Simulation summary

Formula; Symmetry; Theory; Remark; Heat of formation [eV per atom]
NbZrN₂; P-6; TPSS; doubtful: it includes the strain energy of another functional's geometry; -1.32